Calculated properties

Q: What does r²SCAN give for sodium scandium chromium sulfide (Na3ScCr2S6) in C2/m?
A: The nearest neighbours (Cr–S) is 2.45 Å, the nearest neighbours (Sc–S) is 2.57 Å and the nearest neighbours (Na–S) is 2.77 Å.

Task: estimate the r²SCAN result for CoNi4Zn5 in P4/mmm.
Answer: nearest neighbours (Ni–Zn) 2.48 Å and nearest neighbours (Co–Zn) 2.55 Å

Q: What does r²SCAN give for Fe3Zn10 intermetallic in Fmm2?
A: The nearest neighbours (Fe–Fe) is 2.50 Å, the nearest neighbours (Fe–Zn) is 2.52 Å and the nearest neighbours (Zn–Zn) is 2.55 Å.

Q: What does r²SCAN give for Ga2Al intermetallic in P4/mmm?
A: The nearest neighbours (Ga–Ga) is 2.53 Å and the nearest neighbours (Ga–Al) is 2.76 Å.

Task: estimate the r²SCAN result for Mg4Pt5In intermetallic in P4/mmm.
Answer: nearest neighbours (Mg–Pt) 2.73 Å and nearest neighbours (Pt–In) 2.84 Å

Task: estimate the r²SCAN result for ZrTi2Ga5 intermetallic in I4/mmm.
Answer: nearest neighbours (Ti–Ga) 2.70 Å and nearest neighbours (Zr–Ga) 2.80 Å

Q: What does r²SCAN give for zirconium disilicide (ZrSi2) in P6_222?
A: The nearest neighbours (Si–Si) is 2.67 Å and the nearest neighbours (Zr–Si) is 2.74 Å.

Task: estimate the r²SCAN result for La5Ru2Bi intermetallic in I4/mcm.
Answer: nearest neighbours (La–Ru) 2.54 Å and nearest neighbours (La–Bi) 3.52 Å

Task: estimate the r²SCAN+rVV10 result for gold tin antimonide (AuSn4Sb2) in C2/m.
Answer: nearest neighbours (Au–Sn) 2.66 Å and nearest neighbours (Sn–Sb) 2.86 Å

Task: estimate the r²SCAN result for Hf6NbIn5 in Cmmm.
Answer: nearest neighbours (Hf–Nb) 2.99 Å and nearest neighbours (Hf–In) 3.00 Å

Task: estimate the r²SCAN result for O7 Se2 Th1 in P2_1/c.
Answer: nearest neighbours (Se–O) 1.63 Å and nearest neighbours (Th–O) 2.35 Å

Q: What does r²SCAN give for magnesium cobalt arsenide (MgCoAs) in Pnma?
A: The nearest neighbours (Co–As) is 2.36 Å and the nearest neighbours (Mg–Co) is 2.72 Å.